monoclinic Co3Ni [C2/m, #12]; r²SCAN (remark: metallic, and in good metals electrons carry most of the heat); ratio of bulk to shear moduli (K/G): 2.83; longitudinal sound velocity: 5.92 km s⁻¹; vt: 2.90 km s⁻¹; average acoustic velocity: 3.26 km s⁻¹; T_Debye: 440 K; minimum lattice thermal conductivity κ_min: 1.3 W/(m·K)
tetragonal Cs5Hg19 [I4/m, #87]; r²SCAN; electron occupation of the 5p subshell per cesium atom: 6.0; occupied Cs 5p band center relative to the Fermi level: -10.17 eV; electron occupation of the 5d subshell per mercury atom: 10; occupied Hg 5d band center relative to the Fermi level: -7.51 eV
tetragonal InSn3 [I4/mmm, #139], Sn-119 Moessbauer spectrometry; r²SCAN; average Mössbauer isomer shift (IS) referenced to CaSnO3 or SnO2: 2.91 mm/s
monoclinic La2AuAl [P2_1/m, #11]; r²SCAN; principal EFG component Vzz at the Al site: 1.11 ×10²¹ V/m²; asymmetry parameter of the electric field gradient at Al: 0.49; Al quadrupolar coupling constant CQ (absolute value): 3.94 MHz; max. NQR freq. (Al): 1.13 MHz